DFT results

| formula | symmetry | system | theory | remark | result | expt. |
|---|---|---|---|---|---|---|
| GaCoHf | P-62m | - | DFT-r2SCAN | - | mean atomic volume 15.0 A^3/atom | - |
| W2Mo3 | I4/mmm | (114) surface | DFT-r2SCAN | - | surface energy γ 3.49 J/m2 | - |
| Sm2PtO4 | Cmce | - | DFT-r2SCAN | - | mean atomic volume 14.1 A^3/atom | - |
| fluorite-type NiSi₂ | - | (311) face, non-spin-polarized | DFT-r2SCAN | - | WF 4.99 eV | NiSi2 (Fm-3m): work function 5.03 eV |
| Co₆Mn₅Ge | Immm | neutral point defect V(Co) | DFT-r2SCAN | - | vacancy-induced Δμ_tot 2.92 Bohr magnetons | - |
| SnBe₇Mg₈Te₁₆ | I-4 | (101) face | DFT-r2SCAN | may be polar | surface energy γ 0.40 J/m2 | - |
| Sn₃Ti₂O₁₀ | Cmm2 | - | DFT-r2SCAN | - | formation energy of a surface O vacancy 1.94 eV | - |
| Zr₂Se₃ | C2/m | (010) face | DFT-r2SCAN | - | WF 4.24 eV | - |
| perovskite CrGdO₃ | - | - | r2SCAN+U+rVV10, without spin-orbit coupling, over all directions | - | electron effective mass 1.27 m0 | - |
| CaNiGe2 | Cmcm | (110) surface, no spin | DFT-PBEsol | - | WF 3.26 eV | - |
| CaZr4O9 | C2/m | - | DFT-HSE06 | - | electron complexity factor (HSE06) 1.8; smallest principal electron effective mass (HSE06) 0.55 m0; min[E_CB2(k) − E_CB1(k)] for k near the CBM (HSE06) 2.3 eV; assured electron complexity factor (HSE06) 1.8; assured m*_DOS,e (HSE06) 1.94 m0; smallest HSE06 direct gap between the first and second conduction bands near the band edge (up to 5 eV) 2.30 eV | - |
| VSnO₂ | R-3m | - | DFT-r2SCAN | - | mean atomic volume 13.5 A^3/atom | - |
| Pt₂Rh₅ | C2/m | - | DFT-r2SCAN | - | ρ 15.16 g/cm^3; formation energy with respect to competing phases 0 meV atom⁻¹; atomization energy per atom 5.53 eV per atom; electronic DOS g(EF) 1.42 per eV per atom | - |
| PdCuO₂ | Pmna | (111) face | RPBE | - | ΔE_O (RPBE) 2.39 eV; ΔE_Cl (RPBE) -0.39 eV; DFT-RPBE ΔΔE_ads(O − Cl) 2.78 eV | - |
| AlGa₂Mn₅ | I4/mmm | (100) face | DFT-r2SCAN | - | surface energy γ 1.48 J/m2 | - |
| SrP₃ | C2/m | - | DFT-HSE06 | - | E_form -0.73 eV per atom | - |